DFT results

Compound & Space group & Case & Method & Electron band mass [m0] \\
\hline
Zn5S4Se & R3m & -0.75% uniaxial strain along [11-20] & PBE & 0.15 \\
CaSO$_4$ & F$\bar{4}$3m & -1% uniaxial strain along [111] & RPBE & 0.71 \\
PbMgSb4O12 & P-31m, #162 & - & vdW-DF-C09 & 0.35 \\
Lu$_2$Ge$_2$O$_5$ & P$\bar{3}$m1 & - & rVV10 & 0.35 \\
Pb$_2$HfSnO$_6$ & I4mm & - & LDA & 0.32 \\
GeSiN$_2$O & Cc & +1% biaxial strain in the (100) plane & PBE & 0.42 \\
LaPbAlSnO$_6$ & F$\bar{4}$3m & - & PBE & 0.38 \\
LaBiGa$_2$O$_6$ & P$\bar{3}$m1 & - & r2SCAN & 0.53 \\
Zn$_4$Ta$_2$O$_9$ & P$\bar{3}$c1 & -1.5% biaxial strain in the (0001) plane & r2SCAN & 0.60 \\
CuAlTe$_2$ & - & 2D sheet, +1.5% uniaxial strain in its plane, at right angles to a shortest lattice vector & PW91 & 0.20 \\
alpha-Ge$_3$N$_4$ & - & +2% uniaxial strain along [0001], other dimensions held & PBE & 0.23 \\
Mg$_2$BVO$_6$ & R3 & - & r2SCAN & 3.17 \\
YCl$_3$ & P6$_3$/m & at 3 GPa & r2SCAN & 0.99 \\
Sr2HfSnO6 & P4/m & - & r2SCAN & 0.48 \\
K$_2$Sn$_2$Se$_5$ & C2/c & +2% biaxial strain in the (010) plane & PBEsol & 0.21 \\
GaAl$_2$N$_3$ & P3m1 & +3% uniaxial strain along [0001] & PBE+D3 & 0.24 \\